Calculated properties

Task: estimate the r2SCAN + spin-orbit coupling result for Rb3BS3 (P21/c).
Answer: valence-band spin splitting 0.00 meV, valence-band spin-splitting constant 0.00 eV Å, energy separation of the spin-split conduction bands 0.00 meV and spin-splitting parameter α of the conduction band 0.00 eV Å

Task: estimate the r2SCAN + spin-orbit coupling result for Rb$_{2}$Zr(AsO$_{4}$)$_{2}$ (P$\bar{3}$, no. 147).
Answer: valence-band spin splitting 0.00 meV, valence-band spin-splitting constant 0.00 eV Å, energy separation of the spin-split conduction bands 0.00 meV and spin-splitting parameter α of the conduction band 0.00 eV Å

Task: estimate the r2SCAN + spin-orbit coupling result for C$_{7}$H$_{20}$Cl$_{3}$CoN$_{4}$O$_{5}$ (Pc, no. 7).
Answer: valence-band spin splitting 2 meV and energy separation of the spin-split conduction bands 0.00 meV

Q: What does r2SCAN + spin-orbit coupling give for PbZrO3 (R-3)?
A: The valence-band spin splitting is 0.00 meV, the valence-band spin-splitting constant is 0.00 eV Å, the energy separation of the spin-split conduction bands is 0.00 meV and the spin-splitting parameter α of the conduction band is 0.00 eV Å.

Q: What does r2SCAN + spin-orbit coupling give for Hg$_{3}$BeTe$_{4}$ (I$\bar{4}$2m, no. 121)?
A: The valence-band spin splitting is 2 meV, the valence-band spin-splitting constant is 0.41 eV Å, the energy separation of the spin-split conduction bands is 2 meV and the spin-splitting parameter α of the conduction band is 0.51 eV Å.

Task: estimate the r2SCAN + spin-orbit coupling result for Ca$_{4}$Al$_{6}$WO$_{16}$ (I$\bar{4}$, no. 82).
Answer: valence-band spin splitting 0.00 meV and energy separation of the spin-split conduction bands 0.00 meV

Task: estimate the r2SCAN + spin-orbit coupling result for niobium oxide diiodide (C2, no. 5).
Answer: valence-band spin splitting 13 meV, valence-band spin-splitting constant 0.15 eV Å, energy separation of the spin-split conduction bands 8 meV and spin-splitting parameter α of the conduction band 0.09 eV Å

Task: estimate the r2SCAN + spin-orbit coupling result for InGa$_{2}$Sb$_{3}$ (Cc, no. 9).
Answer: valence-band spin splitting 0.00 meV, energy separation of the spin-split conduction bands 0.00 meV and spin-splitting parameter α of the conduction band 0.48 eV Å

Q: What does r2SCAN + spin-orbit coupling give for potassium metavanadate (Pbcm, no. 57)?
A: The valence-band spin splitting is 0.00 meV, the valence-band spin-splitting constant is 0.00 eV Å, the energy separation of the spin-split conduction bands is 0.00 meV and the spin-splitting parameter α of the conduction band is 0.00 eV Å.

Task: estimate the r2SCAN + spin-orbit coupling result for Rb$_{2}$SrCd$_{2}$S$_{4}$ (C2/m, no. 12).
Answer: valence-band spin splitting 0.00 meV, valence-band spin-splitting constant 0.00 eV Å, energy separation of the spin-split conduction bands 0.00 meV and spin-splitting parameter α of the conduction band 0.00 eV Å

Q: What does r2SCAN + spin-orbit coupling give for C$_{7}$H$_{9}$NO$_{3}$ (P2$_{1}$2$_{1}$2$_{1}$, no. 19)?
A: The valence-band spin splitting is 0.00 meV and the energy separation of the spin-split conduction bands is 0.00 meV.

Q: What does r2SCAN + spin-orbit coupling give for TaNbFe$_{2}$Sb$_{2}$ (Pm, no. 6)?
A: The valence-band spin splitting is 0.00 meV, the valence-band spin-splitting constant is 0.08 eV Å and the energy separation of the spin-split conduction bands is 0.00 meV.

Q: What does r2SCAN + spin-orbit coupling give for Sn$_{2}$PoS$_{6}$ (P$\bar{3}$1m, no. 162)?
A: The valence-band spin splitting is 0.00 meV, the valence-band spin-splitting constant is 0.00 eV Å, the energy separation of the spin-split conduction bands is 0.00 meV and the spin-splitting parameter α of the conduction band is 0.00 eV Å.

Task: estimate the r2SCAN + spin-orbit coupling result for KNa3Br4 (Cmmm).
Answer: valence-band spin splitting 0.00 meV, valence-band spin-splitting constant 0.00 eV Å, energy separation of the spin-split conduction bands 0.00 meV and spin-splitting parameter α of the conduction band 0.00 eV Å

Q: What does r2SCAN + spin-orbit coupling give for C$_{2}$H$_{2}$BrN$_{3}$Zn (P2$_{1}$/c, no. 14)?
A: The valence-band spin splitting is 0.00 meV, the valence-band spin-splitting constant is 0.00 eV Å, the energy separation of the spin-split conduction bands is 0.00 meV and the spin-splitting parameter α of the conduction band is 0.00 eV Å.

Q: What does r2SCAN + spin-orbit coupling give for Ag$_{5}$(PO$_{4}$)F$_{2}$ (Amm2, no. 38)?
A: The valence-band spin splitting is 0.00 meV and the energy separation of the spin-split conduction bands is 0.00 meV.

Task: estimate the r2SCAN + spin-orbit coupling result for rubidium hydrosulfide (R3m, no. 160).
Answer: valence-band spin splitting 0.00 meV and energy separation of the spin-split conduction bands 0.00 meV

Task: estimate the r2SCAN + spin-orbit coupling result for UTeO6 (P21/c).
Answer: valence-band spin splitting 0.00 meV, valence-band spin-splitting constant 0.00 eV Å, energy separation of the spin-split conduction bands 0.00 meV and spin-splitting parameter α of the conduction band 0.00 eV Å

Task: estimate the r2SCAN + spin-orbit coupling result for AgCoPtO$_{4}$ (Imma, no. 74).
Answer: valence-band spin splitting 0.00 meV, valence-band spin-splitting constant 0.00 eV Å, energy separation of the spin-split conduction bands 0.00 meV and spin-splitting parameter α of the conduction band 0.00 eV Å

Q: What does r2SCAN + spin-orbit coupling give for MgP4O11 (Cmce)?
A: The valence-band spin splitting is 0.00 meV, the valence-band spin-splitting constant is 0.00 eV Å, the energy separation of the spin-split conduction bands is 0.00 meV and the spin-splitting parameter α of the conduction band is 0.00 eV Å.

Q: What does r2SCAN + spin-orbit coupling give for InGeTaS5 (P-1)?
A: The valence-band spin splitting is 0.00 meV, the valence-band spin-splitting constant is 0.00 eV Å, the energy separation of the spin-split conduction bands is 0.00 meV and the spin-splitting parameter α of the conduction band is 0.00 eV Å.

Task: estimate the r2SCAN + spin-orbit coupling result for Rb2VS3 (C2/m).
Answer: valence-band spin splitting 0.00 meV, valence-band spin-splitting constant 0.00 eV Å, energy separation of the spin-split conduction bands 0.00 meV and spin-splitting parameter α of the conduction band 0.00 eV Å

Task: estimate the r2SCAN + spin-orbit coupling result for Rb$_{2}$CdP$_{2}$O$_{6}$ (R$\bar{3}$m, no. 166).
Answer: valence-band spin splitting 0.00 meV, valence-band spin-splitting constant 0.00 eV Å, energy separation of the spin-split conduction bands 0.00 meV and spin-splitting parameter α of the conduction band 0.00 eV Å

Task: estimate the r2SCAN + spin-orbit coupling result for SrNi$_{2}$S$_{3}$ (P4$_{1}$2$_{1}$2, no. 92).
Answer: valence-band spin splitting 0.00 meV and energy separation of the spin-split conduction bands 1 meV

Q: What does r2SCAN + spin-orbit coupling give for Ag$_{3}$(SO$_{4}$)Cl (P$\bar{4}$3m, no. 215)?
A: The valence-band spin splitting is 0.00 meV and the energy separation of the spin-split conduction bands is 0.00 meV.

Task: estimate the r2SCAN + spin-orbit coupling result for BaTi(AsO$_{4}$)$_{2}$ (P$\bar{3}$, no. 147).
Answer: valence-band spin splitting 0.00 meV, valence-band spin-splitting constant 0.00 eV Å, energy separation of the spin-split conduction bands 0.00 meV and spin-splitting parameter α of the conduction band 0.00 eV Å

Q: What does r2SCAN + spin-orbit coupling give for Rb$_{4}$OTe (Cmcm, no. 63)?
A: The valence-band spin splitting is 0.00 meV, the valence-band spin-splitting constant is 0.00 eV Å, the energy separation of the spin-split conduction bands is 0.00 meV and the spin-splitting parameter α of the conduction band is 0.00 eV Å.

Q: What does r2SCAN + spin-orbit coupling give for RbCuCl$_{4}$ (P2$_{1}$/c, no. 14)?
A: The valence-band spin splitting is 0.00 meV, the valence-band spin-splitting constant is 0.00 eV Å, the energy separation of the spin-split conduction bands is 0.00 meV and the spin-splitting parameter α of the conduction band is 0.00 eV Å.

Q: What does r2SCAN + spin-orbit coupling give for Ba$_{3}$B$_{10}$O$_{17}$Br$_{2}$ (C2/c, no. 15)?
A: The valence-band spin splitting is 0.00 meV, the valence-band spin-splitting constant is 0.00 eV Å, the energy separation of the spin-split conduction bands is 0.00 meV and the spin-splitting parameter α of the conduction band is 0.00 eV Å.

Task: estimate the r2SCAN + spin-orbit coupling result for NaIr(SO$_{4}$)$_{2}$ (C2/m, no. 12).
Answer: valence-band spin splitting 0.00 meV, valence-band spin-splitting constant 0.00 eV Å, energy separation of the spin-split conduction bands 0.00 meV and spin-splitting parameter α of the conduction band 0.00 eV Å

Task: estimate the r2SCAN + spin-orbit coupling result for protactinium oxytribromide (C2/m, no. 12).
Answer: valence-band spin splitting 0.00 meV, valence-band spin-splitting constant 0.00 eV Å, energy separation of the spin-split conduction bands 0.00 meV and spin-splitting parameter α of the conduction band 0.00 eV Å

Q: What does r2SCAN + spin-orbit coupling give for Cs$_{3}$Rb$_{2}$NaBr$_{6}$ (C2/m, no. 12)?
A: The valence-band spin splitting is 0.00 meV, the valence-band spin-splitting constant is 0.00 eV Å, the energy separation of the spin-split conduction bands is 0.00 meV and the spin-splitting parameter α of the conduction band is 0.00 eV Å.